First-principles data

When the ligand transfer O* + COCl2 → O-COCl* + Cl*, which hands Cl to a top Sn atom (originally bonded to 5 O) on bare rutile SnO2(110) (1.29 nm² cell) is calculated with HSE06-D3(BJ)//r2SCAN+rVV10 (remark: not checked against measurements; sensitive to the slab's thickness), the activation barrier (from the adsorbed state) is 0.24 eV, the transition-state energy (relative to the separated reactants) is -0.82 eV and the reverse barrier is 2.16 eV. When an O atom (bonded to 3 In; 2.68 Å from the defect) at an O vacancy holding one H (charge +1; as H on metal; the missing O was bonded to 4 In; nearest metals In at 2.3 Å, In at 2.4 Å, In at 2.5 Å, In at 2.6 Å and In at 3.5 Å) in amorphous In2O3 is calculated with DFT-r2SCAN (remark: not checked against measurements; a learned potential made the glass; without the cell's charged background, about 0.2 eV higher per unit of positive charge; with the core hole its sign may differ), the initial-state O 1s binding-energy shift (relative to its element's mean in the defect-free film) is -0.28 eV and the initial-state O 1s binding-energy shift (relative to the same atom without the defect) is 0.18 eV. We ran DD-PBE0 on HSE06 geometries on O-site N paired with Hf-site In in monoclinic HfO2 (charge +1, spin 1/2, on the O site with 3 Hf at a mean 2.08 Å, about C1 symmetry, nucleus: Hf with 7 O at 2.05 to 2.27 Å, 3.08 Å from the atom with the most spin) (remark: the isotropic part lacks core polarization) and found that its isotropic ¹⁷⁷Hf hyperfine coupling a is 16.8 MHz and its axial ¹⁷⁷Hf hyperfine coupling b (A∥ = a + 2b) is 1.54 MHz. When the etch step (*C)2(*CH)CH + H(g) → (*C)(*CH)CH2 + *C• (H• breaking the C-C back bond) on diamond(100)-(2×1), with one H on each dimer atom (1.01 nm² cell) is calculated with rev-vdW-DF2//r2SCAN+rVV10 (remark: r2SCAN+rVV10 missed its lab check on barriers; semilocal DFT tends to lower or remove radicals' barriers), the activation barrier (from the adsorbed state) is 1.49 eV, the transition-state energy (relative to the separated reactants) is 1.39 eV, the reverse barrier is 0.80 eV and the overall barrier (largest rise from any state to a later one) is 1.49 eV. When the surface reaction C2H5_ads → C2H4_ads + H_ads on single-crystal Rh(100) is calculated with rev-vdW-DF2 (remark: this method missed its lab check), the activation barrier from the adsorbed reactant is 0.23 eV. We ran PBE0-D3(BJ)/SMD//B3LYP-D4 on the aqueous cleavage of the Si-O bond of Si(CH3)(OH)2-OSiH3 (a cluster model of a low-k organosilicate) by acid hydrolysis with H3O⁺ (2 further explicit waters, etchant at 1 mol/L, associative path) (remark: this method missed its lab check; probably too high, as the hydronium must stay beside the bond) and found that its Gibbs energy barrier at 25 °C (largest rise from the reactants or any minimum reached first) is 88.5 kJ/mol and its log10 of the Eyring rate per bond in s⁻¹ (25 °C, 1 mol/L of etchant) is -2.7. When an Al atom (bonded to 4 O at 1.78 to 1.86 Å; 1.7 Å from the defect's centre; 3.0 Å into the amorphous Al2O3 from the interface) at an O vacancy (charge +2; 1.9 Å into the amorphous Al2O3 from the interface) in a stack of amorphous Al2O3 on β-Ga2O3(-201) is calculated with DFT-HSE06 (remark: one small model of the interface; the glass has partly ordered), the intrinsic-atomic-orbital (IAO) charge of Al (ground state) is 1.36 e. When Mo(C6H6)2* → Mo(C6H6)* + C6H6* on Mo(321) precovered with 10.8 O atoms/nm² (simulation cell of 1.67 nm² in the surface plane) is calculated with r2SCAN+rVV10//rev-vdW-DF2 (remark: the same calculation in rev-vdW-DF2 missed its lab check on clean surfaces' barriers; includes a transfer of charge that depends on the cell, and is probably overstated; an adsorbed state may be short-lived; it may split as it lands; the barrier may be far too high, as the top wasn't joined to the reactant; no saddle, as the path falls straight to the products), the energy of the proposed path's top above the adsorbed reactant is 2.31 eV.